First-principles data

## cubic GaP (gallium phosphide) [No. 216], Zn_Ga at the Ga core of the Lomer edge dislocation, Burgers vector 1/2⟨110⟩, line along ⟨110⟩, glide plane (001), core structure: 5/7 ring, one defect per 15.4 Å of line
HSE06 on r2SCAN geometries results
remark: the same calculation in r2SCAN missed its lab check in Si; may be much too strong, as the cell's other dislocations add to the shear; includes the potential of a charged line, which depends on the cell; the crystal between the cell's cores is strongly sheared
binding energy to the dislocation (positive = attractive) at a Fermi level 0.5 eV above the VBM: 0.61 eV
binding energy to the dislocation (positive = attractive) at a Fermi level 1.59 eV above the VBM: 0.07 eV

## cubic InP (indium phosphide) [No. 216], arsenic on the indium sublattice at the In-core 30° Shockley partial dislocation, Burgers vector 1/6⟨112⟩, line along ⟨110⟩, glide plane (111), core structure: glide set, with its core atoms paired along the line, one defect per 16.7 Å of line
HSE06 on r2SCAN geometries results
remark: the same calculation in r2SCAN missed its lab check in Si; includes the potential of a charged line, which depends on the cell
binding energy to the dislocation (positive = attractive) at a Fermi level 0.83 eV above the VBM: 1.82 eV
binding energy to the dislocation (positive = attractive) at a Fermi level 1.33 eV above the VBM: 1.18 eV

## cubic SiC (silicon carbide) [No. 216], Li interstitial at the C-core Lomer dislocation, Burgers vector 1/2⟨110⟩, line along ⟨110⟩, glide plane (001), core structure: 5/7 ring, one defect per 12.3 Å of line
HSE06 on r2SCAN geometries results
remark: the same calculation in r2SCAN missed its lab check in Si; the crystal between the cell's cores is strongly sheared
dislocation binding energy of the defect with charge +1, positive if attractive: 1.45 eV

## cubic Si (silicon) [No. 227], Si interstitial at the 90° Shockley partial dislocation, Burgers vector 1/6⟨112⟩, line along ⟨110⟩, glide plane (111), core structure: glide set, with the single-period reconstruction, one defect per 15.4 Å of line
r2SCAN results
remark: this method missed its lab check; may include the metastable core's own relaxation
binding energy to the dislocation (positive = attractive) at a Fermi level 0.08 eV above the VBM: 1.42 eV
binding energy to the dislocation (positive = attractive) at a Fermi level 0.59 eV above the VBM: 2.19 eV

## cubic GaAs (gallium arsenide) [No. 216], Te substituting for As at the Ga core of the Lomer edge dislocation, Burgers vector 1/2⟨110⟩, line along ⟨110⟩, glide plane (001), core structure: 5/7 ring, one defect per 16.0 Å of line
HSE06 on r2SCAN geometries results
remark: the same calculation in r2SCAN missed its lab check in Si; includes the potential of a charged line, which depends on the cell; the crystal between the cell's cores is strongly sheared
dislocation binding energy of the defect with charge +1, positive if attractive: 0.79 eV

## hexagonal GaN (gallium nitride) [No. 186], Sc substituting for Ga at an a-type threading edge dislocation (TED), Burgers vector 1/3⟨11-20⟩, line along [0001], glide plane (1-100), core structure: 8 ring, one defect per 10.4 Å of line
dielectric-dependent r2SCAN hybrid on r2SCAN geometries results
remark: the same calculation in r2SCAN missed its lab check in Si; the clean core has a lower form, which was corrected for; the core shifts or is rebuilt, so it depends on the defects' spacing
dislocation binding energy of the defect with charge 0, positive if attractive: 1.65 eV

## cubic Ge (germanium) [No. 227], Cl interstitial at the 90° Shockley partial dislocation, Burgers vector 1/6⟨112⟩, line along ⟨110⟩, glide plane (111), core structure: glide set, with the single-period reconstruction, one defect per 16.1 Å of line
r2SCAN results
remark: this method missed its lab check in Si; the clean core has a lower form, which was corrected for; the core shifts or is rebuilt, so it depends on the defects' spacing; may include the metastable core's own relaxation
binding energy to the dislocation (positive = attractive) at a Fermi level 0.02 eV above the VBM: 1.51 eV
binding energy to the dislocation (positive = attractive) at a Fermi level 0.25 eV above the VBM: 1.97 eV

## AlAs [F-43m], interstitial Zn at the As core of the 30° Shockley partial, Burgers vector 1/6⟨112⟩, line along ⟨110⟩, glide plane (111), core structure: glide set, with its core atoms paired along the line, one defect per 16.1 Å of line
HSE06 on r2SCAN geometries results
remark: the same calculation in r2SCAN missed its lab check in Si
E_b to the dislocation (E_b > 0 attractive), E_F at midgap, q_core = 0, q_bulk = +2: 2.20 eV
dislocation binding energy of the defect with charge 0, positive if attractive: 2.78 eV